DFT-r2SCAN predicts that Ba2Au3Ga [Fmmm] has an unscreened intraband plasma energy of 3.27 eV, a lowest bare plasma energy over all polarisations of 2.46 eV, an energy of the lowest-lying plasmon of 7.30 eV, a plasmonic FOM (−Re ε/Im ε) at 633 nm of 0.45, a solar absorptance α_s (opaque) of 42 % and a visible light transmittance of a 10 nm film of 39 %. DFT-r2SCAN gives TiCo4Al intermetallic [F-43m, no. 216] an unscreened intraband plasma energy of 3.29 eV, an energy of the lowest-lying plasmon of 16.61 eV, a plasmonic FOM (−Re ε/Im ε) at 633 nm of 0.26, a solar absorptance α_s (opaque) of 36 %, a visible light transmittance of a 10 nm film of 20 % and an average interband ε₂ between 800 and 2500 nm of 58.